The (10-10) face of nickeline (NiAs) (12.7 Å film) was studied in optB88-vdW, where its work function Φ equals 5.11 eV. Within WC, a LiPd2Sb(110) slab (Fm-3m, #225) (9.0 Å film) is found to have a work function Φ of 4.10 eV. The (10-10) surface of CoMn (R-3m) (5.6 Å film) was studied in PBEsol (remark: doubtful), where its work function Φ equals 4.81 eV. a PdTe2(10-10) slab (P-3m1, #164) (10.6 Å film) was studied in r2SCAN, where its work function Φ equals 4.96 eV. an alpha-Bi(11-20) slab (11.5 Å film) was studied in PBE, where its work function Φ equals 4.22 eV. Measurements on Bi (A7, R-3m) find a work function of 4.36 eV (photoelectric). a NiSi(010) slab (Pmmn, #59) (6.5 Å film) was studied in AM05, where its work function Φ equals 4.61 eV. When NiSi (Pnma) is measured, the work function is 4.84 eV (approximate value). Within PBEsol, the (0001) surface of Cu2HfP2 (P-3m1) (18.3 Å film) is found to have a work function Φ of 4.55 eV. Within PBEsol, a MgAl(10-10) slab (R-3m, #166) (3.5 Å film) is found to have a work function Φ of 3.79 eV. Within optB88-vdW, the (100) surface of Pt3Ge2 (Cmcm) (7.1 Å film) is found to have a work function Φ of 5.08 eV. Within LDA, a NbPS(001) slab (Immm, #71) (18.0 Å film) is found to have a work function Φ of 5.44 eV. Within r2SCAN, a 2D sheet of TaSnSe4 (P2/m, #10) (1 layer) is found to have a work function Φ of 5.37 eV. Within PBE, a CoNiGeSi(010) slab (Pmc2_1, #26) (5.8 Å film) is found to have a work function Φ of 4.24 eV.